the aqueous oxidation of the Si-Ge bond of SiH(OH)2-GeH3 (a cluster model of SiGe) by H2O2, 3 further explicit waters, etchant at 1 mol/L, an alternative to the lowest path found, multistep oxidation / LC-ωPBE-D3(BJ)/SMD//B3LYP-D4 (remark: this method missed its lab check; ωB97M-V's barriers for Ge and SiGe are far above those from measured etch rates) / Gibbs energy of activation at 25 °C taken as the largest increase from the reactants or any preceding minimum: 122.0 kJ mol⁻¹
wurtzite GaN, (Mn_Ga + Sn_Ga) complex, Q = +1, S = 2, ~C1 / HSE06 hybrid DFT / net unpaired spin on all gallium atoms combined: 0.09 electrons / net unpaired spin on all manganese atoms combined: 3.82 electrons / net unpaired spin on all nitrogen atoms combined: 0.08 electrons / net unpaired spin on all tin atoms combined: 0.01 electrons
an extra Sc atom in porous organosilicate glass (SiCOH) with two methyl groups to three Si, charge 0, mean over cells' lowest sites / r2SCAN+rVV10 on r2SCAN geometries (remark: not checked against measurements; the glass is a bond-switching model) / dissolution energy relative to bulk Sc: 1.01 eV / incorporation energy relative to an isolated Sc atom: -3.19 eV
In-Ga-Zn oxide (amorphous, 1:3:6 metal atomic ratio), O atom (bonded to 2 Ga and 1 Zn at 1.85 to 2.12 Å), defect-free, melt-quenched sample 8 / r2SCAN with semicore states (remark: such values missed their lab check; a learned potential made the glass) / NQCC C_Q for ¹⁷O: 4.40 MHz
one F atom on free-standing graphene with a trivacancy / rev-vdW-DF2 on r2SCAN+rVV10 geometries (remark: r2SCAN+rVV10 missed the one such barrier measured; partly strain, at r2SCAN+rVV10's lattice constant) / energy at the translocation transition state referenced to the gas-phase atom: -5.11 eV / energy relative to ½ F2 at the transition state for passing through: -3.93 eV / ΔETS (permeation, pristine-sheet adatom reference): -3.22 eV
an extra Pd atom in amorphous Ti47N33O20, relaxed from the largest voids, mean over sites / r2SCAN meta-GGA (remark: this method missed its lab check; a learned potential made the glass; other atoms move most in some hops; single hops understate the barrier to diffusion) / energy barrier of the most facile single hop: 1.22 eV / solution energy at the saddle point of the lowest-barrier hop, relative to bulk Pd: 2.44 eV
2H-MoSe2, Be_Mo, μi = μi(pure element) for every species / rev-vdW-DF2 with HSE06 band edges (remark: not checked against measurements) / formation energy with the Fermi level at midgap: 3.84 eV / preferred defect charge q with the electron chemical potential at mid-gap: -1 e
Ti2AlN (P63/mmc, #194), Mg_Al / RPBE on r2SCAN geometries (remark: not checked against measurements) / solution energy of Mg relative to bulk Mg and bulk Al: 1.11 eV
reaction SiH3N(CH3)2* → N(CH3)2* + SiH3* on Si-terminated CoSi2(111) precovered with 3.6 N(CH3)2 per nm², periodic surface cell of 1.12 square nanometres / harmonic transition-state theory on optB88-vdW//rev-vdW-DF2 (remark: the same calculation in rev-vdW-DF2 missed its lab check on clean surfaces' barriers; the barrier may be too high, as the path starts above the reactants' lowest state; the layer rearranges into a higher form than its reference, and a lower one may exist; the path may rise further; a lower path may have been missed; only an estimate, as no saddle converged; may be too fast, as any rise to the separated fragments isn't counted) / 200 °C forward rate constant, log10(k/s⁻¹): -6.7 / 300 °C forward rate constant, log10(k/s⁻¹): -3.6 / 400 °C forward rate constant, log10(k/s⁻¹): -1.4 / log10(sr) at 300 °C, with sr the reactive sticking coefficient without blocking by the layer: -15.1
amorphous Ga-Zn oxide (Ga:Zn = 2:1), O atom (bonded to 3 Ga and 1 Zn; 2.93 Å from the defect) at an O vacancy (charge +2; the missing O was bonded to 3 Ga; nearest metals Ga at 2.3 Å, Ga at 2.4 Å, Ga at 2.7 Å, Zn at 2.9 Å and Ga at 3.1 Å) / r2SCAN meta-GGA (remark: such values missed their lab check; a learned potential made the glass; includes a lasting rearrangement of the glass) / NQCC C_Q for ¹⁷O: 4.47 MHz / EFG asymmetry parameter η: 0.36
NH2/OH/NH-terminated a-Si2N2O (1.7, 3.4 and 3.4 groups/nm², respectively), etch step (*O)Si(OH)3 + H2O(g) + H2O(g) → *OH + H2O(g) + Si(OH)4(g) (H2O breaking the last Si-O back bond, with a second H2O as the proton's relay; once the site has reacted with 2 H2O), Si site with initial Si-O bond lengths of 1.62, 1.62, 1.63 and 1.63 Å, cleavage of the 1.62 Å bond, 1.18 nm² surface cell / HSE06-D3(BJ)//r2SCAN+rVV10 (remark: not checked against measurements; its edge-sharing tetrahedra may be unusually reactive; one patch of a glass that a learned potential made; one site of one small amorphous model; the surface is metastable, as it has a lower form) / E_rxn (non-interacting products minus non-interacting reactants): 0.92 eV / reaction energy from separated reactants to adsorbed products: -0.73 eV / combined desorption energy of the two volatile products: 1.66 eV
bare (0001) β-Si3N4, Si atom (in C4H9Si; bonded to 4 C) of reacted SiMe4 (split into C4H9Si (on Si) and 3 × H (on N)), coverage = 0.67/nm2 / r2SCAN on r2SCAN+rVV10 geometries (remark: the surface is metastable, as it has a lower form; other products may be lower) / ground-state QTAIM charge of Si: 2.74 e / Q_Bader of Si (final state, incl. core-hole charge): 1.59 e / Bader electron gain ΔN of the adsorbate in response to core ionization (overestimates the transferred charge): 0.25
amorphous InGaZnO4 with a surface OH density of 6.9 nm⁻², reaction O-H* + Zr(NEtMe)4 → O-Zr(NEtMe)3* + HNEtMe (first ligand exchange), computational cell spanning 1.16 nm^2 / r2SCAN+rVV10 (remark: crowded by its periodic images; one patch of a glass that a learned potential made) / zero-point energy correction to the adsorption energy before reaction: 0.00 eV
W (Pm-3n, #223), vacancy-trapped iodine, ground-state W site, vacancies at equilibrium, 1 bar HI + 1 bar H2, ignoring compound formation / r2SCAN+rVV10 on rescaled r2SCAN geometries (remark: not checked against measurements) / log₁₀ ceq (dissolved I atoms per host atom, T = 100 °C): -72.9 / log₁₀ ceq (dissolved I atoms per host atom, T = 400 °C): -42.7 / log₁₀ ceq (dissolved I atoms per host atom, T = 800 °C): -28.7
4H-SiC (P63mc, #186), (V_C + H_i) complex, C(k) site, total magnetization 1 μ_B (q = 0) and 0 μ_B (q = -1) / DD-r2SCAN (remark: such barriers missed their lab check, and real ones can be far lower) / classical electron trapping barrier from configuration-coordinate potential energy curves, defect charge 0 before capture: 0.05 eV / Marcus barrier for electron capture in charge state 0: 0.03 eV
substitutional Sc at a site 4.0 Å below the Rh(110) surface / rev-vdW-DF2 (remark: this method missed its lab check on pure metals; reference state: run without spin, though it may be magnetic) / segregation energy E_seg with respect to the same type of site at a depth of 5.2 Å (negative if this site is favoured): -0.12 eV
non-crystalline SiOCN with 11 atom % H (represented by Si40O40N18C10H14), reaction Si-C + H2S → Si-SH + H-C of one molecule with one Si-C bond, one 2.03 Å Si–C bond chosen for a low transition state, attacked Si bonded to 1 O, 1 N and 2 C, leaving C bonded to 4 Si at 99°, 115° and 116° to the bond / PBE0-D3(BJ) on r2SCAN+rVV10 geometries (remark: the glass is a bond-switching model) / computed E_LUMO − E_HOMO at Γ for the starting cell without the molecule: 6.04 eV / computed Eg (supercell, Γ, pre-reaction complex): 6.04 eV / computed Γ-point band gap of the product supercell: 5.66 eV
alpha-Al2O3 (R-3c, #167), (Ga_Al + V_Al) complex, charge -1, spin 1, about C1 symmetry, nucleus: Al with 6 O at 1.83 to 1.96 Å, 8.25 Å from the atom with the most spin / PBEsol on HSE06 geometries / ²⁷Al quadrupolar coupling constant: -2.17 MHz / spin-up minus spin-down electron count in the atom's Voronoi cell: -0.004 electrons
thermal atomic layer deposition of Mo on Mo(110) using MoOF4, NH3 and H2, pulsed in that order, doses: 10 Pa for 2 s then 100 Pa for 10 s then 100 Pa for 10 s, with 5 s purges / a mean-field microkinetic model on optB88-vdW//rev-vdW-DF2 (worse than guessing on published processes) (remark: this model missed its lab check; saturation is unsure, as dense layers rebuild the surface; self-limited growth, with solid MoN favoured) / net Mo gain per ALD cycle at a substrate temperature of 300 °C: 0.54 atoms/nm²
thermal atomic layer deposition of ruthenium on Ru(10-11) from (2,4-dimethylpentadienyl)(ethylcyclopentadienyl)ruthenium and then O2, doses: 10 Pa for 2 s then 100 Pa for 10 s, with 5 s purges, dmpd: 2,4-dimethylpentadienyl / a mean-field microkinetic model on optB88-vdW//rev-vdW-DF2 (worse than guessing on published processes) (remark: this model missed its lab check; the model has no sink for the precursor's carbon, so any that stays limits growth; saturation is unsure, as dense layers rebuild the surface; self-limited growth) / net Ru gain per ALD cycle at a substrate temperature of 200 °C: 0.61 atoms/nm² / net Ru gain per ALD cycle at a substrate temperature of 300 °C: 0.95 atoms/nm² / net Ru gain per ALD cycle at a substrate temperature of 400 °C: 0.80 atoms/nm²
Ge(100)-(2×1):H with H–Ge–Ge–H dimers, O atom (in HO3Ru; bonded to Ru, and to Ge of the surface) of reacted RuO4 (split into GeHO3Ru (with GeH from the slab, on Ge) and O (on Ge)), coverage = 0.78/nm2 / r2SCAN on r2SCAN+rVV10 geometries (remark: other products may be lower; less sure, as electrons probably drifted into a level that the hole pulls down) / Q_Bader of O (final state, incl. core-hole charge): -0.69 e / Bader electron gain ΔN of the adsorbate in response to core ionization (overestimates the transferred charge): 0.70
the reaction MoBr4(g) + 12 SiH2Cl2(g) → MoSi2(s) + 8 SiHCl3(g) + 2 SiBr2(g) + 8 H2(g) / ωB97M(2) with measured sublimation enthalpies and rev-vdW-DF2's formation energy of the solid (remark: the same calculation in ωB97M-V missed its lab check) / heat of reaction at 298 K (ΔH): -2.06 eV
bare Cu(111), Cl atom (in AlCl2; bonded to Al, and to Cu of the surface) of the adsorbed product of the step AlCl3 → AlCl2* + Cl*, coverage 1.14 per nm² / PBEsol ΔSCF on r2SCAN+rVV10 geometries (remark: its lab check passed, but had no case like this; the product may have lower forms) / Cl 2p3/2 BE (vs. EF, one-point calibration to experiment): 198.52 eV
F-saturated diamond(111) surface with each top C bearing one F, etch step (*C)3CF + F(g) → (*C)2CF2 + *C• (F• breaking the C-C back bond), in-plane supercell area: 0.88 nm2 / HSE06-D3(BJ)//r2SCAN+rVV10 with a CCSD(T) cluster correction (remark: not checked against measurements; its electronic state is in doubt) / E(product) − E(separated reactants): 4.94 eV
interstitially incorporated Ni in amorphous ZrO2, average of the lowest-energy sites of the cells / HSE06 on r2SCAN geometries (remark: not checked against measurements; a learned potential made the glass) / triple donor level (2+/3+) above Ev: 0.76 eV / double donor level (1+/2+) above Ev: 3.44 eV / donor level (0/1+) above Ev: 4.33 eV
InP (F-43m), recoiling P atom, bonded to 4 In, 144-atom cell at 0 K, kicked along [0.17 -1 0.01], 48° from pointing at a bonded neighbour, on a line that passes 1.7 Å from the In atom 4.6 Å ahead, one trajectory after a recoil of 15.7 eV / r2SCAN molecular dynamics / PKA displacement magnitude Δr(t = 38.35 fs): 2.99 Å / PKA displacement magnitude Δr(t = 59 fs): 3.76 Å / PKA displacement magnitude Δr(t = 86.68 fs): 4.58 Å / PKA displacement magnitude Δr(t = 129.85 fs): 5.86 Å / PKA displacement magnitude Δr(t = 193.33 fs): 5.84 Å / PKA displacement magnitude Δr(t = 291.57 fs): 5.72 Å
amorphous In-Ga-O with In:Ga = 1:1, In atom (with a share of the trapped electrons; neighbours O at 2.24, 2.25, 2.29, 2.31 and 2.61 Å; nearest metal Ga at 3.15 Å; 1.74 Å from the defect) at an O vacancy (charge 0; the missing O was bonded to 3 In and 1 Ga; nearest metals In at 1.7 Å, In at 2.0 Å, In at 2.4 Å, Ga at 2.4 Å and Ga at 3.4 Å) / LAK ΔSCF on r2SCAN geometries (remark: not checked against measurements; a learned potential made the glass) / In 3d chemical shift in binding energy, referenced to the average of all In sites in the defect-free film: -0.58 eV
the reaction ScCl3* + SiCl3* → ScCl2* + SiCl4* on Sc/Si-terminated ScSi(010) (axes c < a < b) / RPBE//rev-vdW-DF2 (remark: only an estimate, as no saddle converged; a reactant or product has no intact minimum; further bonds break past the saddle) / Ea relative to separately adsorbed reactants: 3.92 eV
inverse spinel Zn2SnO4 (P4122, #91), Ag_Zn, Wyckoff 4a site, 6-fold coordinated by O, mean neighbour distance 2.13 Å / HSE06 hybrid DFT (remark: this charge state isn't settled) / nearest-neighbor Ag-O distance (charge state -1): 2.28 Å / off-center displacement of Ag (charge state -1): 0.15 Å
gaseous Si(OH)(OMe)3, name: hydroxytrimethoxysilane / binary-encounter-Bethe (BEB) theory on G0W0 levels//ωB97X-D3(BJ) (remark: this method missed its lab check) / maximum total ionisation cross section by electron impact: 18.7 Å²
H⁺ release from [Bi(H3SiO4)(H2O)7]²⁺ yielding [Bi(H3SiO4)(OH)(H2O)5]⁺ + H2O in water, ligand, in any protonation state: silicate / PBE0-D3(BJ)/SMD//B3LYP-D4 with no outer waters and a literature proton hydration energy (remark: the same calculation in ωB97M-V/SMD missed its lab check; the method's mean absolute error on like measurements is 4.1 log units) / pKa value at 25 °C: 1.9
reaction Ir(MeCp)(cod)* → Ir(cyclo[C(CH2)CHCHCHCH])(cod)* + H* on Ir(211) precovered with 7.7 O per nm², 1.82 nm² cell, cod: 1,5-cyclooctadiene / r2SCAN+rVV10//rev-vdW-DF2 (remark: the same calculation in rev-vdW-DF2 missed its lab check on clean surfaces' barriers; it binds differently on the clean surface) / change in transition-state energy from the clean surface, with both energies relative to the gas: 2.52 eV